Calculated properties

amorphous In2O3, In atom (with a share of the trapped electrons; neighbours O at 2.14, 2.15, 2.17, 2.18 and 2.27 Å; nearest metal In at 3.12 Å; 2.39 Å from the defect) at an O vacancy (charge 0; the missing O was bonded to 3 In; nearest metals In at 1.9 Å, In at 2.4 Å, In at 3.1 Å, In at 3.7 Å and In at 3.8 Å) by r²SCAN (remark: not checked against measurements; a learned potential made the glass; the structure isn't a minimum in HSE06; it may ionize in a larger cell; includes a lasting rearrangement of the glass; with the core hole its sign may differ) => initial-state In 1s core-level shift (CLS) from the mean In binding energy in the defect-free film 0.35 eV, initial-state contribution to the In 1s binding energy shift, referenced to the same atom with no defect present 0.32 eV
amorphous indium-zinc oxide (1:2 In:Zn), In atom (with a share of the trapped electrons; neighbours O at 2.13, 2.14, 2.25 and 2.31 Å; nearest metal In at 3.00 Å; 4.82 Å from the defect) at an O vacancy holding one H (charge -1; as H on metal; the missing O was bonded to 2 In and 2 Zn; nearest metals Zn at 1.9 Å, Zn at 2.0 Å, In at 2.2 Å, In at 2.4 Å and Zn at 3.3 Å) by r²SCAN (remark: not checked against measurements; a learned potential made the glass; it may ionize in a larger cell; metals trap two of the electrons, and in HSE06 such forms are almost never as stable as charge +1; without the cell's charged background, about 0.2 eV higher per unit of positive charge; with the core hole its sign may differ) => initial-state In 1s core-level shift (CLS) from the mean In binding energy in the defect-free film 0.22 eV, initial-state contribution to the In 1s binding energy shift, referenced to the same atom with no defect present 0.06 eV
amorphous indium-zinc oxide (5:1 In:Zn), In atom (with a share of the trapped electrons; neighbours O at 2.16, 2.18, 2.26, 2.33 and 2.62 Å; nearest metal In at 2.76 Å; 2.53 Å from the defect) at interstitial H (charge -1; as a hydroxyl; nearest metals In at 2.5 Å, In at 2.6 Å, In at 2.6 Å, In at 2.7 Å and In at 3.0 Å) by r²SCAN (remark: not checked against measurements; a learned potential made the glass; it may ionize in a larger cell; metals trap two of the electrons, and in HSE06 such forms are almost never as stable as charge +1; includes a lasting rearrangement of the glass; without the cell's charged background, about 0.2 eV higher per unit of positive charge; with the core hole its sign may differ) => initial-state In 1s core-level shift (CLS) from the mean In binding energy in the defect-free film 0.27 eV, initial-state contribution to the In 1s binding energy shift, referenced to the same atom with no defect present 0.71 eV
InGaZnO4 (amorphous, quench rate = 270 K/ps), In atom (bonded to 5 O; 2.68 Å from the defect) at interstitial H (charge +1; as a hydroxyl; nearest metals Ga at 2.6 Å, Zn at 2.7 Å, In at 2.7 Å, In at 3.0 Å and In at 3.0 Å) by r²SCAN (remark: not checked against measurements; a learned potential made the glass; includes a lasting rearrangement of the glass; without the cell's charged background, about 0.2 eV higher per unit of positive charge; with the core hole its sign may differ) => initial-state In 1s core-level shift (CLS) from the mean In binding energy in the defect-free film 0.13 eV, initial-state contribution to the In 1s binding energy shift, referenced to the same atom with no defect present 0.09 eV
amorphous In-Ga-Zn oxide (In:Ga:Zn = 1:3:6), In atom (bonded to 6 O; 3.80 Å from the defect) at an O vacancy (charge 0; the missing O was bonded to 2 Ga and 1 Zn; nearest metals Ga at 1.3 Å, Ga at 1.3 Å, Zn at 3.0 Å, Zn at 3.0 Å and Zn at 3.5 Å) by r²SCAN (remark: not checked against measurements; a learned potential made the glass; includes a lasting rearrangement of the glass; with the core hole its sign may differ) => initial-state In 1s core-level shift (CLS) from the mean In binding energy in the defect-free film -0.12 eV, initial-state contribution to the In 1s binding energy shift, referenced to the same atom with no defect present -0.07 eV
amorphous In-Ga-Zn oxide (In:Ga:Zn = 4:2:3), In atom (bonded to 6 O; 3.14 Å from the defect) at interstitial H (charge -1; as a hydroxyl; nearest metals In at 2.4 Å, In at 2.5 Å, Ga at 2.9 Å, Ga at 2.9 Å and In at 3.1 Å) by r²SCAN (remark: not checked against measurements; a learned potential made the glass; it may ionize in a larger cell; metals trap two of the electrons, and in HSE06 such forms are almost never as stable as charge +1; includes a lasting rearrangement of the glass; without the cell's charged background, about 0.2 eV higher per unit of positive charge; with the core hole its sign may differ) => initial-state In 1s core-level shift (CLS) from the mean In binding energy in the defect-free film -0.54 eV, initial-state contribution to the In 1s binding energy shift, referenced to the same atom with no defect present 0.24 eV
a-In–Ga–Zn–O with cation ratio In:Ga:Zn = 2:2:1, In atom (bonded to 5 O; 3.69 Å from the defect) at interstitial H (charge +1; as a hydroxyl; nearest metals Ga at 2.3 Å, Zn at 2.6 Å, Ga at 2.9 Å, In at 3.1 Å and Ga at 3.2 Å) by r²SCAN (remark: not checked against measurements; a learned potential made the glass; includes a lasting rearrangement of the glass; without the cell's charged background, about 0.2 eV higher per unit of positive charge; with the core hole its sign may differ) => initial-state In 1s core-level shift (CLS) from the mean In binding energy in the defect-free film 0.58 eV, initial-state contribution to the In 1s binding energy shift, referenced to the same atom with no defect present -0.14 eV
amorphous indium-gallium oxide (3:1 In:Ga), In atom (bonded to 6 O; 2.88 Å from the defect) at interstitial H (charge -1; as a hydroxyl; nearest metals In at 2.7 Å, In at 2.7 Å, In at 2.7 Å, In at 2.8 Å and In at 2.9 Å) by r²SCAN (remark: not checked against measurements; a learned potential made the glass; it may ionize in a larger cell; metals trap two of the electrons, and in HSE06 such forms are almost never as stable as charge +1; without the cell's charged background, about 0.2 eV higher per unit of positive charge; with the core hole its sign may differ) => initial-state In 1s core-level shift (CLS) from the mean In binding energy in the defect-free film -0.07 eV, initial-state contribution to the In 1s binding energy shift, referenced to the same atom with no defect present 0.30 eV
a-In–Ga–Zn–O with cation ratio In:Ga:Zn = 3:2:1, In atom (bonded to 6 O; 3.85 Å from the defect) at interstitial H (charge -1; as a hydroxyl; nearest metals Ga at 2.4 Å, In at 2.8 Å, In at 2.9 Å, In at 3.1 Å and Ga at 3.1 Å) by r²SCAN (remark: not checked against measurements; a learned potential made the glass; metals trap two of the electrons, and in HSE06 such forms are almost never as stable as charge +1; includes a lasting rearrangement of the glass; without the cell's charged background, about 0.2 eV higher per unit of positive charge; with the core hole its sign may differ) => initial-state In 1s core-level shift (CLS) from the mean In binding energy in the defect-free film 0.30 eV, initial-state contribution to the In 1s binding energy shift, referenced to the same atom with no defect present 0.05 eV
a-In–Ga–Zn–O with cation ratio In:Ga:Zn = 1:1:2, In atom (bonded to 6 O; 3.74 Å from the defect) at an O vacancy holding one H (charge +1; as H on metal; the missing O was bonded to 1 In, 1 Ga and 2 Zn; nearest metals Zn at 2.0 Å, Zn at 2.0 Å, In at 2.2 Å, Ga at 2.5 Å and Zn at 3.4 Å) by r²SCAN (remark: not checked against measurements; a learned potential made the glass; without the cell's charged background, about 0.2 eV higher per unit of positive charge; with the core hole its sign may differ) => initial-state In 1s core-level shift (CLS) from the mean In binding energy in the defect-free film 0.08 eV, initial-state contribution to the In 1s binding energy shift, referenced to the same atom with no defect present 0.24 eV
a-In–Ga–Zn–O with cation ratio In:Ga:Zn = 3:1:1, In atom (bonded to 5 O; 3.12 Å from the defect) at interstitial H (charge +1; as a hydroxyl; nearest metals In at 2.5 Å, In at 2.8 Å, In at 2.9 Å, In at 3.1 Å and In at 3.1 Å) by r²SCAN (remark: not checked against measurements; a learned potential made the glass; without the cell's charged background, about 0.2 eV higher per unit of positive charge; with the core hole its sign may differ) => initial-state In 1s core-level shift (CLS) from the mean In binding energy in the defect-free film 0.03 eV, initial-state contribution to the In 1s binding energy shift, referenced to the same atom with no defect present -0.15 eV
amorphous indium-zinc oxide (1:1 In:Zn), In atom (bonded to 6 O; 3.77 Å from the defect) at interstitial H (charge -1; as H on metal; nearest metals Zn at 1.7 Å, In at 1.8 Å, In at 3.1 Å, Zn at 3.1 Å and In at 3.3 Å) by r²SCAN (remark: not checked against measurements; a learned potential made the glass; usually not the lowest form at this charge; includes a lasting rearrangement of the glass; without the cell's charged background, about 0.2 eV higher per unit of positive charge; with the core hole its sign may differ) => initial-state In 1s core-level shift (CLS) from the mean In binding energy in the defect-free film -0.11 eV, initial-state contribution to the In 1s binding energy shift, referenced to the same atom with no defect present 0.00 eV